surface decomposition of SiH3Br* to SiH3* + Br* on the Si termination of tetragonal-phase MoSi2(112) by r2SCAN+rVV10//rev-vdW-DF2 (remark: the same calculation in rev-vdW-DF2 missed its lab check) => activation barrier from the adsorbed reactant 0.31 eV, energy of the transition state relative to the gas-phase reactant -0.10 eV
reaction CH3C(CH2)C(CH3)CH3* → dmbd* + H* on Ru(10-11), dmbd: 2,3-dimethylbutadiene by rev-vdW-DF2 (remark: this method missed its lab check) => activation barrier from the adsorbed reactant 0.12 eV
the reaction AlH(CH3)* → AlH* + CH3* on Al/Sc-terminated Al3Sc(111) by RPBE//rev-vdW-DF2 => activation barrier from the adsorbed reactant 1.42 eV
CH3N(C)CH* dissociation into CH3NC* and CH* on Co(0001) by rev-vdW-DF2 (remark: this method missed its lab check) => activation barrier from the adsorbed reactant 0.42 eV
H-elimination step SiH2N(C(CH3)(NCH3))(CH3)(ad) → SiHN(C(CH3)(NCH3))(CH3)(ad) + H(ad) on Ir(111) by r2SCAN+rVV10//rev-vdW-DF2 (remark: the same calculation in rev-vdW-DF2 missed its lab check; the saddle is mainly another motion than the bond's breaking) => activation barrier from the adsorbed reactant 0.00 eV
C2H2* → CHC* + H* on Al/Ir-terminated IrAl(110) by optB88-vdW//rev-vdW-DF2 (remark: the same calculation in rev-vdW-DF2 missed its lab check) => activation barrier from the adsorbed reactant 1.74 eV, energy of the transition state relative to the gas-phase reactant -0.86 eV
dissociation of adsorbed CN into C and N adatoms on the Al-terminated RuAl(100) surface by optB88-vdW//rev-vdW-DF2 (remark: the same calculation in rev-vdW-DF2 missed its lab check) => activation barrier from the adsorbed reactant 2.04 eV
reaction RhO(Cp)* → Rh(Cp)* + O* on Rh(111) by rev-vdW-DF2 (remark: this method missed its lab check) => activation barrier from the adsorbed reactant 0.14 eV
SiH2Cl(ads) → SiH2(ads) + Cl(ads) on Si-terminated NbSi2(10-12) by optB88-vdW//rev-vdW-DF2 (remark: the same calculation in rev-vdW-DF2 missed its lab check) => activation barrier from the adsorbed reactant 0.14 eV
PtI* dissociation into Pt* + I* over Si-terminated PtSi(011) (axis order b < a < c) by rev-vdW-DF2 (remark: this method missed its lab check) => activation barrier from the adsorbed reactant 0.22 eV
formation of CH3CH(CH3)O* and SiH2* from SiH2OCH(CH3)2* on (021)-oriented C49-TiSi2 with silicon termination (axis convention a < c < b) by rev-vdW-DF2 (remark: this method missed its lab check) => activation barrier from the adsorbed reactant 0.24 eV
the reaction Al(CH3)Br* → Al(CH3)* + Br* on Al-terminated Al3Ta(110) by optB88-vdW//rev-vdW-DF2 (remark: the same calculation in rev-vdW-DF2 missed its lab check; the saddle has no imaginary mode on a rigid slab; the top lies below the separated reactants or products) => activation barrier from the adsorbed reactant 0.39 eV
decomposition of surface-bound CH3C(CH2)O to surface-bound CH3C(CH)O and hydrogen adatom on Mo(110) by optB88-vdW//rev-vdW-DF2 (remark: the same calculation in rev-vdW-DF2 missed its lab check) => activation barrier from the adsorbed reactant 0.47 eV
decomposition of surface-bound BHCl2 to surface-bound BCl2 and hydrogen adatom on W(110) by optB88-vdW//rev-vdW-DF2 (remark: the same calculation in rev-vdW-DF2 missed its lab check) => activation barrier from the adsorbed reactant 0.53 eV, energy of the transition state relative to the gas-phase reactant -1.80 eV
fragmentation of adsorbed CHNH into CH and NH adspecies on Si-terminated Mo5Si3(110) by optB88-vdW//rev-vdW-DF2 (remark: the same calculation in rev-vdW-DF2 missed its lab check) => activation barrier from the adsorbed reactant 1.04 eV
scission of surface-bound Ti(NH2)I3 into surface-bound TiI3 and NH2 on the N/Ti termination of TiN(100) by r2SCAN+rVV10//rev-vdW-DF2 (remark: the same calculation in rev-vdW-DF2 missed its lab check) => activation barrier from the adsorbed reactant 1.63 eV
the reaction CH3NC(CH3)(O)O* → CH3C(O)O* + CH3N* on Cu(111) by rev-vdW-DF2 (remark: this method missed its lab check) => activation barrier from the adsorbed reactant 0.41 eV
the reaction MoO2(NH3)Br* → MoO2(NH3)* + Br* on Mo/N-terminated β-Mo2N(001) by rev-vdW-DF2 (remark: this method missed its lab check; the barrier may be too low, as DFT didn't follow the whole path) => activation barrier from the adsorbed reactant 0.31 eV
CH3N* → CH3* + N* on Al/Rh-terminated RhAl(110) by rev-vdW-DF2 (remark: this method missed its lab check) => activation barrier from the adsorbed reactant 1.95 eV
reaction SiHN(CH3)2* → N(CH3)2* + SiH* on Si-terminated MnP-type RhSi(011) (axes b < a < c) by r2SCAN+rVV10//rev-vdW-DF2 (remark: the same calculation in rev-vdW-DF2 missed its lab check; the top lies below the separated reactants or products) => activation barrier from the adsorbed reactant 0.58 eV
C2H4(ads) → CH2CH(ads) + H(ads) on Si-terminated CoSi2(111) by optB88-vdW//rev-vdW-DF2 (remark: the same calculation in rev-vdW-DF2 missed its lab check) => activation barrier from the adsorbed reactant 0.92 eV, energy of the transition state relative to the gas-phase reactant 0.30 eV
the reaction Al(CH3CH(CH3)O)I* → Al(CH3CH(CH3)O)* + I* on Al-terminated γ-TiAl(110) by r2SCAN+rVV10//rev-vdW-DF2 (remark: the same calculation in rev-vdW-DF2 missed its lab check; the slab's lower magnetic state isn't used; the top lies below the separated reactants or products) => activation barrier from the adsorbed reactant 0.75 eV
the reaction SiI3OH* → SiI3* + OH* on Si-terminated Mo3Si(110) by rev-vdW-DF2 (remark: this method missed its lab check; DFT didn't follow the whole path) => activation barrier from the adsorbed reactant 1.16 eV, energy of the transition state relative to the gas-phase reactant -1.19 eV
elementary step *NO → *N + *O on Ni(111) by RPBE//rev-vdW-DF2 => activation barrier from the adsorbed reactant 1.55 eV